crystal  space group  case  theory  average surface energy [J/m2]  mean direction-averaged surface stress (tensile positive) [N/m]
Zr3Al2  P42/mnm  (100) surface, terminated by 2 Zr, with 2 Al beneath and, on the other side, terminated by 2 Al, with Zr beneath  r²SCAN  1.87  1.6